Calculated properties

Crystal	System	Method	Remark	Result
pristine CoO(100) surface	ligand transfer O* + Hhfac → O-H* + hfac*, which hands hfac to a top Co atom (originally bonded to 5 O), 1.42 nm² cell	r2SCAN+rVV10	not checked against measurements; a structure isn't fully relaxed	reaction energy relative to the separated reactants -2.07 eV
6.25 cat.% Al + 6.25 cat.% Ga co-doped tetragonal ZrO$_2$ (P42/nmc) with compensating O vacancies on 3.12% of O sites	stress-free, one quasi-random Zr28Al2Ga2O62 cell	r2SCAN+rVV10	the tetragonal cell is distorted, and is tetragonal only on average	mass density 5.852 g/cm^3; effective phonon frequency of the polar modes 270 cm^-1
tetragonal zirconium trialuminide	D023 structure	DFT-PBEsol	not checked against measurements	ħ²ω_p² (Drude, E ∥ a) 22.5 eV²; ħ²ω_p² (Drude, E ∥ c) 11.7 eV²
low-density amorphous InGaZnO$_4$ (5.53 g/cm³)	O atom (neighbours Zn at 1.82 Å (which has 3 O), Zn at 1.90 Å (4 O), In at 2.14 Å (5 O)), defect-free, quenched sample 2, 1 eV broadening, energy scale calibrated to ZnO's measured peak	r2SCAN with a full core hole	not checked against measurements; a learned potential made the glass	peak absorption cross section at the oxygen K edge (1st peak out of 3) 1.21 Mb; X-ray absorption cross-section σ at the 2nd of 3 O K-edge peaks 0.69 Mb; maximum cross-section of the 3rd of 3 peaks in the O K-edge absorption spectrum 0.63 Mb